Compound & Space group & Case & Theory & Remark & Result \\
\hline
TaSi4C5 & P3m1 & B substituting for C (site 3 of 5), 1 in 20 & GFN1-xTB (tight binding) & - & density of states N(E) averaged over approximately EF ± 0.4 eV 0.228 states/eV per atom \\
Ag6GaSn & P-6m2 & - & DFT-LDA & - & density of states N(E) averaged over approximately EF ± 0.4 eV 0.304 states/eV per atom \\
trigonal ordered W0.5Mo0.5N & P3m1 & antimony dopant on a molybdenum site, dopant: Sb, 11.1% & DFT (PBE) & - & density of states N(E) averaged over approximately EF ± 0.4 eV 0.562 states/eV per atom \\
trigonal Ti2NbCAs2 & P3m1 & manganese dopant on a titanium site (6-fold site), on 1 of 8 sublattice sites & DFT (PBEsol) & - & density of states N(E) averaged over approximately EF ± 0.4 eV 0.581 states/eV per atom \\
orthorhombic WTiIr2O8 & Immm & neutral vacancy on the oxygen sublattice (next to 2 Ir and 1 Ti), 24-site supercell & DFT (PBEsol) & - & density of states N(E) averaged over approximately EF ± 0.4 eV 0.385 states/eV per atom \\
triclinic ordered Hf0.5Ti0.5N & P1 & - & DFT-LDA & - & density of states N(E) averaged over approximately EF ± 0.4 eV 0.372 states/eV per atom \\
orthorhombic ordered Si0.5Ge0.5 & Fmmm & - & DFT (PBE) & doubtful & density of states N(E) averaged over approximately EF ± 0.4 eV 0.350 states/eV per atom \\
RhNiAs & P4/nmm & neutral As vacancy, 24-atom cell & DFT-LDA & doubtful & density of states N(E) averaged over approximately EF ± 0.4 eV 0.660 states/eV per atom \\
BaPd2Bi2 & P4/mmm & - & rVV10 & - & density of states N(E) averaged over approximately EF ± 0.4 eV 0.589 states/eV per atom \\
trigonal Ti3Nb3Al2C4 & P-3m1 & indium dopant on an aluminum site, dopant: In, 16.7% & optB88-vdW & - & density of states N(E) averaged over approximately EF ± 0.4 eV 0.315 states/eV per atom \\
rhombohedral ordered Si0.5Ge0.2Sn0.3 & R3m & phosphorus dopant on a silicon site (site 3 of 5), dopant: P, 20% & DFT (PBEsol) & doubtful & density of states N(E) averaged over approximately EF ± 0.4 eV 0.172 states/eV per atom \\
tetragonal Ta2TiC3 & I4/mmm & - & DFT (PBEsol) & - & density of states N(E) averaged over approximately EF ± 0.4 eV 0.308 states/eV per atom \\
trigonal ordered Sn0.375Si0.125Ge0.5 & P3m1 & neutral vacancy on the tin sublattice (site 3 of 3), 32-site supercell & DFT (PBE) & - & density of states N(E) averaged over approximately EF ± 0.4 eV 0.270 states/eV per atom \\
rutile VO2 & P42/mnm & F substituting for O, 25% F & DFT (PBEsol) & - & density of states N(E) averaged over approximately EF ± 0.4 eV 0.466 states/eV per atom; spin polarization ratio near the Fermi energy 92.43 %; net spin magnetization integrated over the cell 3 Bohr magnetons; max. atomic spin moment ms 1.220 Bohr magnetons \\
TiSn2NbS8 & P3m1 & In substituting for Sn (site 2 of 2), 1 in 6 & DFT-LDA & - & density of states N(E) averaged over approximately EF ± 0.4 eV 0.352 states/eV per atom \\
NiAs-type RhTe & - & - & DFT (PBEsol) & - & density of states N(E) averaged over approximately EF ± 0.4 eV 0.635 states/eV per atom \\
hexagonal Zr2AlN & P63/mmc & neutral vacancy on the aluminum sublattice, 32-site supercell & DFT (PBE) & - & density of states N(E) averaged over approximately EF ± 0.4 eV 0.478 states/eV per atom \\
Hf3TaSi8 & C222 & neutral Ta-on-Hf antisite (next to 4 Hf and 10 Si), 24-atom cell & DFT-LDA & - & density of states N(E) averaged over approximately EF ± 0.4 eV 0.253 states/eV per atom \\
monoclinic NbV3O8 & C2/m & tantalum dopant on a niobium site, on 1 of 4 sublattice sites & DFT (PBEsol) & - & density of states N(E) averaged over approximately EF ± 0.4 eV 0.514 states/eV per atom; spin polarization ratio near the Fermi energy 84.72 %; net spin magnetization integrated over the cell 15.99 Bohr magnetons; max. atomic spin moment ms 1.048 Bohr magnetons \\
Si3C2Ge & Imm2 & - & DFT (PBEsol) & - & density of states N(E) averaged over approximately EF ± 0.4 eV 0.134 states/eV per atom \\
trigonal GaAlNAs & P3m1 & magnesium dopant on a gallium site (3-fold site), dopant: Mg, 25% & RPBE+D3 & doubtful & density of states N(E) averaged over approximately EF ± 0.4 eV 0.171 states/eV per atom \\
tetragonal ordered SrPd2AsSb0.5P0.5 & P4mm & neutral vacancy on the strontium sublattice (17-fold site), 30-site supercell & LAK & - & density of states N(E) averaged over approximately EF ± 0.4 eV 0.465 states/eV per atom \\
orthorhombic ordered Ti0.5Hf0.5WSi2 & Pmm2 & neutral titanium-on-tungsten antisite defect (site 1 of 2), 32-site supercell & DFT-LDA & - & density of states N(E) averaged over approximately EF ± 0.4 eV 0.529 states/eV per atom \\
WTiSiGe & Pmm2 & neutral Ge-on-W antisite, 32-atom cell & r2SCAN+rVV10 & - & density of states N(E) averaged over approximately EF ± 0.4 eV 0.430 states/eV per atom \\
hexagonal BiPd & P63/mmc & neutral interstitial palladium, 32-site supercell & r2SCAN meta-GGA & - & density of states N(E) averaged over approximately EF ± 0.4 eV 0.457 states/eV per atom \\
tetragonal Pt6InSb & P4/mmm & neutral vacancy on the antimony sublattice, 32-site supercell & DFT (PBE) & - & density of states N(E) averaged over approximately EF ± 0.4 eV 0.600 states/eV per atom \\
tetragonal NbSiAs & P4/nmm & bismuth dopant on an arsenic site, on 1 of 8 sublattice sites & DFT (PBE) & - & density of states N(E) averaged over approximately EF ± 0.4 eV 0.257 states/eV per atom \\
fcc Pt & - & neutral interstitial boron atom, 27-site supercell & DFT (PBEsol) & doubtful & density of states N(E) averaged over approximately EF ± 0.4 eV 1.350 states/eV per atom \\
WNiSi & Amm2 & Au substituting for Ni (next to 6 Si), 25% Au & r2SCAN meta-GGA & - & density of states N(E) averaged over approximately EF ± 0.4 eV 0.579 states/eV per atom \\
ScRuP & P-62m & - & rSCAN & - & density of states N(E) averaged over approximately EF ± 0.4 eV 0.333 states/eV per atom \\
monoclinic PdPtTe2 & Pm & - & r2SCAN meta-GGA & - & density of states N(E) averaged over approximately EF ± 0.4 eV 0.192 states/eV per atom \\
orthorhombic Nb2Si3C5 & Imm2 & boron dopant on a carbon site (site 3 of 3), dopant: B, 4% & DFT (PBEsol) & - & density of states N(E) averaged over approximately EF ± 0.4 eV 0.430 states/eV per atom \\